DFT results

FeOCl-type titanium nitride bromide was studied in r2SCAN+D4, where its hole effective mass in the lightest direction equals 0.21 m0, its vertical energy spacing from the valence band edge to the next band below equals 0.22 eV and its average in-plane electron effective mass equals 0.28 m0.
ThCaN2 (space group I41/amd) was studied in a calculation of effective masses (r2SCAN on HSE06's structure, without spin-orbit coupling), where its hole effective mass in the lightest direction equals 0.67 m0, its highest hole effective mass in any crystal direction equals 4.39 m0, its vertical energy spacing from the valence band edge to the next band below equals 0.00 eV, its minimum energy separation to the next conduction band for states near the CBM equals 1.99 eV and its closest approach in energy of the top valence band to the next lower band around the VBM equals 0.00 eV.
As measured, CdSiP2 (I-42d) has a hole mass of 0.7 m_e (chalcopyrite). cadmium silicon diphosphide chalcopyrite was studied in a calculation of effective masses (r2SCAN on HSE06's structure, without spin-orbit coupling), where its hole effective mass in the lightest direction equals 0.33 m0, its highest hole effective mass in any crystal direction equals 0.57 m0, its vertical energy spacing from the valence band edge to the next band below equals 0.27 eV, its minimum energy separation to the next conduction band for states near the CBM equals 0.66 eV, its closest approach in energy of the top valence band to the next lower band around the VBM equals 0.20 eV and its direction-averaged effective mass of electrons or holes, whichever is heavier (r2SCAN) equals 0.46 m0.
Ra2LuSbO6 (space group Fm-3m) was studied in a calculation of effective masses (r2SCAN on HSE06's structure, without spin-orbit coupling), where its hole effective mass in the lightest direction equals 2.90 m0, its highest hole effective mass in any crystal direction equals 2.90 m0, its vertical energy spacing from the valence band edge to the next band below equals 0.00 eV, its minimum energy separation to the next conduction band for states near the CBM equals 1.76 eV, its closest approach in energy of the top valence band to the next lower band around the VBM equals 0.00 eV and its splitting between the spin-up and spin-down conduction band minima equals 0.00 eV.
BaLi2P2 (space group I4/mmm) was studied in r2SCAN+rVV10, where its hole effective mass in the lightest direction equals 0.35 m0, its highest hole effective mass in any crystal direction equals 0.85 m0, its hole density-of-states effective mass equals 1.93 m0, its vertical energy spacing from the valence band edge to the next band below equals 0.54 eV, its closest approach in energy of the top valence band to the next lower band around the VBM equals 0.00 eV and its magnitude of the exchange splitting of the valence band edge equals 0.00 eV.
NaCl-type magnesium selenide was studied in a calculation of effective masses (r2SCAN on HSE06's structure, without spin-orbit coupling), where its hole effective mass in the lightest direction equals 0.83 m0, its highest hole effective mass in any crystal direction equals 0.83 m0, its vertical energy spacing from the valence band edge to the next band below equals 0.00 eV, its minimum energy separation to the next conduction band for states near the CBM equals 2.01 eV and its closest approach in energy of the top valence band to the next lower band around the VBM equals 0.00 eV.
Within a calculation of effective masses (r2SCAN on HSE06+D3's structure, without spin-orbit coupling), SnICl (space group Pnma) is found to have a hole effective mass in the lightest direction of 0.67 m0, a highest hole effective mass in any crystal direction of 1.10 m0, a vertical energy spacing from the valence band edge to the next band below of 0.00 eV, a minimum energy separation to the next conduction band for states near the CBM of 0.00 eV, a closest approach in energy of the top valence band to the next lower band around the VBM of 0.00 eV and a direction-averaged effective mass of electrons or holes, whichever is heavier (r2SCAN) of 0.78 m0.
strontium yttrium tantalate (space group I4/m) was studied in a calculation of effective masses (r2SCAN on HSE06's structure, without spin-orbit coupling), where its hole effective mass in the lightest direction equals 2.90 m0, its highest hole effective mass in any crystal direction equals 5.45 m0, its vertical energy spacing from the valence band edge to the next band below equals 0.28 eV, its minimum energy separation to the next conduction band for states near the CBM equals 0.00 eV and its closest approach in energy of the top valence band to the next lower band around the VBM equals 0.00 eV.
Within a calculation of effective masses (r2SCAN on HSE06's structure, without spin-orbit coupling), In4GeSiS4 (space group P3m1) is found to have a hole effective mass in the lightest direction of 0.41 m0, a highest hole effective mass in any crystal direction of 2.78 m0, a vertical energy spacing from the valence band edge to the next band below of 0.00 eV, a minimum energy separation to the next conduction band for states near the CBM of 0.24 eV, a closest approach in energy of the top valence band to the next lower band around the VBM of 0.00 eV and a splitting between the spin-up and spin-down conduction band minima of 0.00 eV.
beta-sodium metagallate was studied in a calculation of effective masses (r2SCAN on HSE06's structure, without spin-orbit coupling), where its hole effective mass in the lightest direction equals 2.77 m0, its highest hole effective mass in any crystal direction equals 10.93 m0, its vertical energy spacing from the valence band edge to the next band below equals 0.04 eV, its minimum energy separation to the next conduction band for states near the CBM equals 3.40 eV and its closest approach in energy of the top valence band to the next lower band around the VBM equals 0.00 eV.
Within a calculation of effective masses (r2SCAN on HSE06's structure, without spin-orbit coupling), double perovskite Ba2YSbO6 (space group Fm-3m) is found to have a hole effective mass in the lightest direction of 2.18 m0, a highest hole effective mass in any crystal direction of 2.18 m0, a vertical energy spacing from the valence band edge to the next band below of 0.00 eV, a smallest r²SCAN direct gap between the first and second conduction bands near the band edge of 0.38 eV and a closest approach in energy of the top valence band to the next lower band around the VBM of 0.00 eV.
In experiments on CuI (γ, F-43m), the hole mass is 1.4 m_e. Within a calculation of effective masses (r2SCAN on HSE06+D3's structure, without spin-orbit coupling), CuI (space group C2/m) is found to have a hole effective mass in the lightest direction of 0.35 m0, a highest hole effective mass in any crystal direction of 2.73 m0, a vertical energy spacing from the valence band edge to the next band below of 0.09 eV, a minimum energy separation to the next conduction band for states near the CBM of 0.50 eV and a closest approach in energy of the top valence band to the next lower band around the VBM of 0.00 eV.
InCdLiS2 (space group P3m1) was studied in a calculation of effective masses (r2SCAN on HSE06's structure, without spin-orbit coupling), where its hole effective mass in the lightest direction equals 0.20 m0, its highest hole effective mass in any crystal direction equals 1.63 m0, its vertical energy spacing from the valence band edge to the next band below equals 1.08 eV, its minimum energy separation to the next conduction band for states near the CBM equals 2.04 eV and its smallest r2SCAN-calculated vertical energy distance from the hole band to the next band near the VB edge equals 0.98 eV.
Li2NaSb (space group Fm-3m) was studied in a calculation of effective masses (r2SCAN on HSE06's structure, without spin-orbit coupling), where its hole effective mass in the lightest direction equals 0.42 m0, its highest hole effective mass in any crystal direction equals 0.42 m0, its vertical energy spacing from the valence band edge to the next band below equals 0.00 eV, its minimum energy separation to the next conduction band for states near the CBM equals 1.64 eV and its closest approach in energy of the top valence band to the next lower band around the VBM equals 0.00 eV.
Within a calculation of effective masses (r2SCAN on HSE06's structure, without spin-orbit coupling), NbBiSr2O6 (space group Pc) is found to have a hole effective mass in the lightest direction of 0.82 m0, a highest hole effective mass in any crystal direction of 1.82 m0, a vertical energy spacing from the valence band edge to the next band below of 0.05 eV, a minimum energy separation to the next conduction band for states near the CBM of 0.20 eV, a closest approach in energy of the top valence band to the next lower band around the VBM of 0.00 eV and a splitting between the spin-up and spin-down conduction band minima of 0.00 eV.
spinel zinc aluminum selenide was studied in a calculation of effective masses (r2SCAN on HSE06's structure, without spin-orbit coupling), where its hole effective mass in the lightest direction equals 0.56 m0, its highest hole effective mass in any crystal direction equals 0.56 m0, its vertical energy spacing from the valence band edge to the next band below equals 0.60 eV, its minimum energy separation to the next conduction band for states near the CBM equals 0.01 eV, its closest approach in energy of the top valence band to the next lower band around the VBM equals 0.00 eV and its direction-averaged effective mass of electrons or holes, whichever is heavier (r2SCAN) equals 0.56 m0.